Mo2IrCo (P3m1), +1% biaxial strain in the (0001) plane, other dimensions held by PBEsol → mean nearest-neighbor separation 2.598 angstrom, shortest Ir–neighbor distance in the first coordination shell 2.619 angstrom, maximum first-shell Ir–neighbour separation r_max 2.737 angstrom
Sr2ZrVO6 (P4/mmm), +4.5% biaxial strain in the (001) plane, other dimensions held by PBE → mean nearest-neighbor separation 2.202 angstrom, shortest Sr–neighbor distance in the first coordination shell 2.917 angstrom, maximum first-shell Sr–neighbour separation r_max 2.962 angstrom
SrC2-II (C2/c), -3% uniaxial strain along [001], other dimensions held by PBE → mean nearest-neighbor separation 1.752 angstrom, shortest Sr–neighbor distance in the first coordination shell 2.738 angstrom, maximum first-shell Sr–neighbour separation r_max 2.979 angstrom
Na3AsS4 (P-43m), with the lattice vectors of Na3TaS4 by PBEsol → mean nearest-neighbor separation 2.418 angstrom, mean distance d_avg of the 4 nearest atoms from the As site 2.183 angstrom
TiTa2NbAl12 (Pmmm), under +4.5% shear between [010] and [001] by PBE → mean nearest-neighbor separation 2.716 angstrom, shortest Ti–neighbor distance in the first coordination shell 2.708 angstrom, maximum first-shell Ti–neighbour separation r_max 2.958 angstrom
SnPtS4 (P-3m1), +2% biaxial strain in (0001), no Poisson relaxation by PBE+D3(BJ) → mean nearest-neighbor separation 2.505 angstrom, shortest Pt–neighbor distance in the first coordination shell 2.421 angstrom, maximum first-shell Pt–neighbour separation r_max 2.421 angstrom
Ga4AlAs5 (I-4), -2.4% biaxial strain in the (001) plane, other dimensions held by PBEsol → mean nearest-neighbor separation 2.422 angstrom, shortest Ga–neighbor distance in the first coordination shell 2.425 angstrom, maximum first-shell Ga–neighbour separation r_max 2.426 angstrom
Zn5HgS6 (P3m1), with the lattice vectors of Cd5HgS6 by PBEsol → mean nearest-neighbor separation 2.483 angstrom, mean distance d_avg of the 4 nearest atoms from the Zn site 2.504 angstrom
CaAu2O4 (I41/a), with the lattice vectors of SrAu2O4 by r2SCAN → mean nearest-neighbor separation 2.103 angstrom, mean distance d_avg of the 8 nearest atoms from the Ca site 2.599 angstrom
Pt2GeSi (Pmn21), +3% biaxial strain in (001), no Poisson relaxation by PBE → mean nearest-neighbor separation 2.491 angstrom, shortest Si–neighbor distance in the first coordination shell 2.442 angstrom, maximum first-shell Si–neighbour separation r_max 2.743 angstrom
CuAlI4, sheet, -0.5% biaxial strain in its plane by PBE → mean nearest-neighbor separation 2.778 angstrom, height difference Δz between the highest and lowest atoms 3.334 angstrom, shortest Al–neighbor distance in the first coordination shell 2.725 angstrom, maximum first-shell Al–neighbour separation r_max 2.835 angstrom
Cd3Cu5O8 (Imm2), with the lattice vectors of Cd3Sn5O8 by PBE+D3(BJ) → mean nearest-neighbor separation 1.979 angstrom, mean distance d_avg of the 4 nearest atoms from the Cu site 1.936 angstrom
Pb2ZrTiO6 (Pmm2), +1.5% equibiaxial strain in (001) by PBEsol (remark: doubtful: the cells may differ in a second way, such as a distortion that only some of them made, so their differences needn't come from the stated change) → mean nearest-neighbor separation 2.015 angstrom, shortest Ti–neighbor distance in the first coordination shell 1.807 angstrom, maximum first-shell Ti–neighbour separation r_max 2.251 angstrom, out-of-plane strain ε_⊥ for the (001) orientation -2.469 %
Hf2S (P63/mmc), +1.5% biaxial strain in (11-20), no Poisson relaxation by PBE → mean nearest-neighbor separation 2.656 angstrom, shortest Hf–neighbor distance in the first coordination shell 2.656 angstrom, maximum first-shell Hf–neighbour separation r_max 2.664 angstrom
InGaAs2 (P-4m2), with the lattice vectors of InGaSb2 by PBE → mean nearest-neighbor separation 2.755 angstrom, mean distance d_avg of the 4 nearest atoms from the As site 2.785 angstrom
TaW4 (C2/m), +2.4% biaxial strain in (001), no Poisson relaxation by PBEsol → mean nearest-neighbor separation 2.756 angstrom, shortest Ta–neighbor distance in the first coordination shell 2.756 angstrom, maximum first-shell Ta–neighbour separation r_max 2.827 angstrom
SnMo2S4TeSe, 2D form by PBEsol → mean nearest-neighbor separation 2.466 angstrom, height difference Δz between the highest and lowest atoms 3.760 angstrom, a 3.262 angstrom, cell parameter along the b axis 18.44 angstrom, mean distance d_avg of the 4 nearest atoms from the Sn site 2.602 angstrom
Sr2HfTiO6 (I4/m), +3% biaxial strain in (001), no Poisson relaxation by PBEsol → mean nearest-neighbor separation 2.136 angstrom, shortest O–neighbor distance in the first coordination shell 1.956 angstrom, maximum first-shell O–neighbour separation r_max 2.099 angstrom
TaV2C3 (P-6m2), with the lattice vectors of TaNb2C3 by PBEsol → mean nearest-neighbor separation 2.107 angstrom, mean distance d_avg of the 5 nearest atoms from the V site 2.145 angstrom
CaMg2Sb2 (P-3m1), +2.4% biaxial strain in (10-10), no Poisson relaxation by PBEsol → mean nearest-neighbor separation 2.939 angstrom, shortest Ca–neighbor distance in the first coordination shell 3.261 angstrom, maximum first-shell Ca–neighbour separation r_max 3.304 angstrom
Mo2TiN3 (P2/m), with the lattice vectors of Zr2TiN3 by PBE → mean nearest-neighbor separation 2.128 angstrom, mean distance d_avg of the 6 nearest atoms from the Mo site 2.264 angstrom
Ga2Al2N3As (P3m1), +2% [11-20] uniaxial strain, lateral dimensions fixed by PBE → mean nearest-neighbor separation 2.019 angstrom, shortest Ga–neighbor distance in the first coordination shell 1.992 angstrom, maximum first-shell Ga–neighbour separation r_max 2.029 angstrom
HfTiTe4 (P-3m1), -1.5% [11-20] uniaxial strain, lateral dimensions fixed by PBE+D3(BJ) → mean nearest-neighbor separation 2.802 angstrom, shortest Ti–neighbor distance in the first coordination shell 2.755 angstrom, maximum first-shell Ti–neighbour separation r_max 2.766 angstrom
MgZnGe2O6 (Cm), with the lattice vectors of MgZnSi2O6 by PBEsol → mean nearest-neighbor separation 1.775 angstrom, mean distance d_avg of the 4 nearest atoms from the Ge site 1.754 angstrom
BaFe2P2I2 (C2/m), with the lattice vectors of BaFe2P2Br2 by PBEsol → mean nearest-neighbor separation 2.385 angstrom, mean distance d_avg of the 2 nearest atoms from the I site 2.486 angstrom
SnGe9Si2 (P3m1), +2.4% biaxial strain in (0001), no Poisson relaxation by PBEsol → mean nearest-neighbor separation 2.483 angstrom, shortest Ge–neighbor distance in the first coordination shell 2.443 angstrom, maximum first-shell Ge–neighbour separation r_max 2.667 angstrom
Na2Se (P63/mmc), on the lattice of Na2S by PBE → mean nearest-neighbor separation 2.848 angstrom, mean distance d_avg of the 3 nearest atoms from the Se site 2.691 angstrom
TaWTiN3 (Cm), +1% [010] uniaxial strain, lateral dimensions fixed by PBE → mean nearest-neighbor separation 2.169 angstrom, shortest Ta–neighbor distance in the first coordination shell 2.174 angstrom, maximum first-shell Ta–neighbour separation r_max 2.225 angstrom
W3Ge2Si4 (Cm), +2.25% biaxial strain in (001), no Poisson relaxation by r2SCAN → mean nearest-neighbor separation 2.634 angstrom, shortest Ge–neighbor distance in the first coordination shell 2.628 angstrom, maximum first-shell Ge–neighbour separation r_max 2.747 angstrom
SnSSe, sheet, +2% biaxial strain in its plane by PBEsol → mean nearest-neighbor separation 2.646 angstrom, height difference Δz between the highest and lowest atoms 3.010 angstrom, shortest S–neighbor distance in the first coordination shell 2.617 angstrom, maximum first-shell S–neighbour separation r_max 2.617 angstrom
VO2 (P21/c), with the lattice vectors of HfO2 by PBE → mean nearest-neighbor separation 1.812 angstrom, mean distance d_avg of the 7 nearest atoms from the V site 2.221 angstrom
LiFeS2 (P-3m1), under +5.4% shear between [0001] and [1-100] by LDA → mean nearest-neighbor separation 2.289 angstrom, shortest Fe–neighbor distance in the first coordination shell 2.233 angstrom, maximum first-shell Fe–neighbour separation r_max 2.257 angstrom